Computed values

When tetragonal Ba2Y2Sc6In4O3 in I-4m2 is calculated with r2SCAN (remark: the magnetic order is undecided), the largest atomic moment is 0.15 μB, the magnetisation is 0.03 T, the size of the spin polarisation at Fermi level is 14 % and the lead of parallel spins over the best other order is 1 meV per magnetic atom.
When orthorhombic Hg4TeS3 (1 0 0) in Pmn21 is calculated with r²SCAN+rVV10, the surface energy is 0.25 J/m².
We ran r2SCAN on orthorhombic Nb14O17 in Cmmm and found that its computed band gap is 0.00 eV.
When rhombohedral MgHfN2 (10-14) in R-3m is calculated with PBEsol, the surface energy is 1.33 J/m².
We ran r2SCAN on tetragonal Th3Ge in I-4 (NM calculation) and found that its density is 10.91 g/cm³, its cohesive energy is 5.84 eV/atom and its states at Fermi level is 1.105 per eV per atom. As measured, Th3Ge (phase not stated) has a density of 11 g/cm³ (pycnometry).
When tetragonal VRh2Al4 in I4/mmm is calculated with r2SCAN, the magnetic moment is 0.00 μB per atom.
When rhombohedral ScV2C2 in R-3m is calculated with r2SCAN, the magnetic moment is 0.00 μB per atom.
When Cd2O(CO3) in Pnma is calculated with r2SCAN, the shear modulus is 23 GPa and the Young's modulus is 62 GPa.